DFT results

Crystal	System	Functional	Remark	Result
an isolated pair of neutral P and K atoms	lowest electronic state found, classical scattering by the repulsive part of the potential, by centre-of-mass energy	scalar-relativistic MP2	not checked against measurements	diffusion cross section at 100 eV 3.38 Å²; diffusion cross section at 300 eV 1.91 Å²; diffusion cross section at 1000 eV 0.815 Å²; diffusion cross section at 3000 eV 0.351 Å²
N + Fe system (two neutral atoms in free space)	lowest electronic state found, classical scattering by the repulsive part of the potential, by centre-of-mass energy	scalar-relativistic ωB97M-V	not checked against measurements	diffusion cross section at 100 eV 1.82 Å²; diffusion cross section at 300 eV 1.10 Å²; diffusion cross section at 1000 eV 0.544 Å²; diffusion cross section at 3000 eV 0.227 Å²
Mg + Te system (two neutral atoms in free space)	lowest electronic state found, classical scattering by the repulsive part of the potential, by centre-of-mass energy	scalar-relativistic MP2	not checked against measurements; the basis may hold a barely bound electron too tightly	diffusion cross section at 3000 eV 0.545 Å²
system of two uncharged Ir atoms in free space	lowest electronic state found, classical scattering by the repulsive part of the potential, by centre-of-mass energy	scalar-relativistic ωB97M-V	not checked against measurements	diffusion cross section at 100 eV 5.24 Å²; diffusion cross section at 300 eV 3.64 Å²; diffusion cross section at 1000 eV 2.23 Å²; diffusion cross section at 3000 eV 1.32 Å²
Ni + Cu system (two neutral atoms in free space)	lowest electronic state found, classical scattering by the repulsive part of the potential, by centre-of-mass energy	scalar-relativistic PBE0	not checked against measurements	diffusion cross section at 100 eV 3.36 Å²; diffusion cross section at 300 eV 2.11 Å²; diffusion cross section at 1000 eV 1.11 Å²; diffusion cross section at 3000 eV 0.580 Å²
B + Sb system (two neutral atoms in free space)	lowest electronic state found, classical scattering by the repulsive part of the potential, by centre-of-mass energy	scalar-relativistic PBE0	not checked against measurements	diffusion cross section at 100 eV 2.66 Å²; diffusion cross section at 300 eV 1.49 Å²; diffusion cross section at 1000 eV 0.694 Å²; diffusion cross section at 3000 eV 0.293 Å²
Ti + Co system (two neutral atoms in free space)	lowest electronic state found, classical scattering by the repulsive part of the potential, by centre-of-mass energy	scalar-relativistic PBE0	not checked against measurements	diffusion cross section at 100 eV 2.85 Å²; diffusion cross section at 300 eV 1.79 Å²; diffusion cross section at 1000 eV 0.993 Å²; diffusion cross section at 3000 eV 0.508 Å²
W + Hg system (two neutral atoms in free space)	lowest electronic state found, classical scattering by the repulsive part of the potential, by centre-of-mass energy	scalar-relativistic PBE0	not checked against measurements	diffusion cross section at 100 eV 5.76 Å²; diffusion cross section at 300 eV 3.77 Å²; diffusion cross section at 1000 eV 2.25 Å²; diffusion cross section at 3000 eV 1.32 Å²
Mg + Br system (two neutral atoms in free space)	lowest electronic state found, classical scattering by the repulsive part of the potential, by centre-of-mass energy	scalar-relativistic r2SCAN	not checked against measurements	diffusion cross section at 100 eV 3.35 Å²
O + Bi system (two neutral atoms in free space)	lowest electronic state found, classical scattering by the repulsive part of the potential, by centre-of-mass energy	scalar-relativistic PBE0	not checked against measurements	diffusion cross section at 100 eV 3.41 Å²; diffusion cross section at 300 eV 2.06 Å²; diffusion cross section at 1000 eV 1.05 Å²; diffusion cross section at 3000 eV 0.503 Å²
an isolated pair of neutral Al and Cu atoms	lowest electronic state found, classical scattering by the repulsive part of the potential, by centre-of-mass energy	scalar-relativistic ωB97M-V	not checked against measurements	diffusion cross section at 100 eV 2.85 Å²; diffusion cross section at 300 eV 1.72 Å²; diffusion cross section at 1000 eV 0.843 Å²; diffusion cross section at 3000 eV 0.389 Å²
an isolated pair of neutral Ge and Rh atoms	lowest electronic state found, classical scattering by the repulsive part of the potential, by centre-of-mass energy	scalar-relativistic ωB97M-V	not checked against measurements	diffusion cross section at 100 eV 4.31 Å²; diffusion cross section at 300 eV 2.78 Å²; diffusion cross section at 1000 eV 1.51 Å²; diffusion cross section at 3000 eV 0.811 Å²